Calculated properties

compound & symmetry & system & theory & remark & result \\
\hline
Ta-Mn-V-Pt compound Ta2MnVPt4 & Cmmm, no. 65 & - & MS-B86bl & doubtful: it includes the strain energy of another functional's geometry & ΔH_f -0.7 eV/atom \\
Hg7S6Se & R3m, no. 160 & - & PET-OMAD-S+D3(BJ) (machine-learned potential) & - & ΔH_f -0.2 eV/atom \\
Sn3Si5 & R3m & - & PBEsol & - & ΔH_f 0.2 eV/atom \\
MgCN2 (magnesium carbodiimide) & P63/mmc, no. 194 & at 3 GPa & DD-RSH-CAM & - & calculated direct gap E_g,dir 6.904 eV \\
Cu-Au-Sn compound CuAuSn & I4/mmm, no. 139 & +4.5% strain along [110], no Poisson relaxation & PBEsol & without LO-TO splitting & highest-frequency Γ mode without LO–TO splitting 172 cm^-1 \\
KRbAs2F8 & C2, no. 5 & - & SevenNet-l3i5 (machine-learned potential) & - & G_VRH 4.61 GPa; Young's modulus E in the Hill approximation 12.14 GPa; Γ-point frequency of the computational cell's topmost phonon branch 580.4 cm^-1; Poisson's ratio from the Hill-averaged bulk and shear moduli 0.318; longitudinal acoustic velocity (polycrystalline average) 2.377 km/s; polycrystalline shear wave velocity 1.227 km/s \\
cesium rubidium bismuth sulfide (CsRbBi2S4) & C2, no. 5 & under +3.6% shear between [100] and [010] & HSE06 & - & calculated band gap 2.6 eV \\
Hf3ZrC2N2 & P4mm & - & BEEF-vdW & - & V/N 12 Å³/atom \\
Ag-Pt-Pd compound AgPtPd2 & P4/mmm, no. 123 & - & PBEsol & - & ρ(300 K) 6 micro-ohm cm \\
CsCu2BiCl6 & R-3 & -1% uniaxial strain along [0001] & r2SCAN & - & average transverse strain 0.401 % \\
TaNiSb & P63/mmc & - & r2SCAN & - & V/N 16 Å³/atom \\
Tl2FBr & R-3m & - & PBEsol & - & harmonic mean of the directional hole effective masses 0.306 m_0; G_VRH 7.66 GPa; Young's modulus E in the Hill approximation 21.14 GPa; elastic tensor component C11 38.92 GPa; elastic tensor component C12 24.83 GPa \\